Computed values

Formula & Space group & Theory & Result \\
\hline
α-Ag$_{3}$VO$_{4}$ & - & DFT-r2SCAN & mass density 6.29 g/cm3; energy relative to the most stable decomposition products -47 meV per atom \\
tetragonal ScCo$_{4}$Be$_{8}$ & I4/mmm & DFT-r2SCAN & mass density 4.71 g/cm3; energy relative to the most stable decomposition products 19 meV per atom; cohesive energy per atom 4.32 eV atom⁻¹; DOS at the Fermi level 0.38 per eV per atom \\